Computed values

SevenNet-l3i5 (machine-learned potential) run on IrPt3Si4Zr2 [P-4m2], neutral Pt(Ir), 40-atom supercell, referenced to the pure elements finished: ΔE_f = -0.02 eV
PBEsol+D3(BJ) run on BaLaAgS3 [P21/m], neutral S vacancy (6-fold site), 24-atom cell, from the pure elements (remark: doubtful: it includes the strain energy of another functional's geometry) finished: ΔE_f = 4.17 eV
HSE06 hybrid DFT run on Al9MgSc2 [P4/mmm], neutral Al(Sc), 48-atom supercell, referenced to the pure elements (remark: doubtful: it includes the strain energy of another functional's geometry) finished: ΔE_f = 2.43 eV
r2SCAN meta-GGA run on thallium(I) astatide [Fm-3m], neutral V(Tl), 32-atom host supercell, Tl-rich regime (remark: doubtful) finished: ΔE_f = 1.73 eV
rev-vdW-DF2 run on Pt3S3Se5Sn [Pm], neutral V(Pt) (next to 1 S and 5 Se), 24-atom supercell, referenced to the pure elements (remark: doubtful: it includes the strain energy of another functional's geometry) finished: ΔE_f = 3.18 eV
HSE06 hybrid DFT run on CaRuIrSi2 [I-4m2], neutral Ca vacancy, 25-atom cell, from the pure elements (remark: doubtful: it includes the strain energy of another functional's geometry) finished: ΔE_f = 3.80 eV
MACE-MPA-0 (machine-learned potential) run on CuIn5Se8 [C2], neutral V(Se) (site 3 of 4), 28-atom supercell, referenced to the pure elements finished: ΔE_f = 1.61 eV
MACE-MPA-0 (machine-learned potential) run on CsF6HgSc [P312], neutral H(i), 27-atom supercell, referenced to the pure elements finished: ΔE_f = -0.15 eV
rev-vdW-DF2 run on As5Ga4In2Sb [Pm], neutral As(Ga) (site 2 of 4), 24-atom supercell, referenced to the pure elements (remark: doubtful: it includes the strain energy of another functional's geometry) finished: ΔE_f = 1.76 eV
r2SCAN meta-GGA run on Si13C [Imm2], neutral Si vacancy (site 4 of 7), 28-atom cell, C-rich finished: ΔE_f = 3.58 eV
r2SCAN meta-GGA run on Fe2O9Sr3Zr [P-3m1], neutral V(Fe), 45-atom supercell, referenced to the pure elements finished: ΔE_f = 7.15 eV
r²SCAN+rVV10 run on IrLa2Ni4Sb3 [P-4m2], neutral V(Ni) (site 1 of 3), 30-atom supercell, referenced to the pure elements (remark: doubtful: it includes the strain energy of another functional's geometry) finished: ΔE_f = 0.28 eV
MACE-MPA-0+D3(BJ) (machine-learned potential) run on Hf3S2Se3Te [Cm], neutral Te-on-S antisite (site 2 of 2), 27-atom cell, from the pure elements finished: ΔE_f = 1.37 eV
PET-OMat-S (machine-learned potential) run on CaMgY2 [P4mm], neutral Y vacancy (next to 4 Mg and 8 Y), 32-atom cell, from the pure elements finished: ΔE_f = 1.85 eV
r2SCAN meta-GGA run on NbPd12Sc3 [P4/mmm], neutral Sc(Pd) (site 1 of 5), 32-atom supercell, referenced to the pure elements finished: ΔE_f = 1.11 eV
DFT-LDA run on InGa4AsSb4 [Cm], neutral Ga vacancy (site 4 of 4), 30-atom cell, from the pure elements (remark: doubtful: it includes the strain energy of another functional's geometry) finished: ΔE_f = 2.39 eV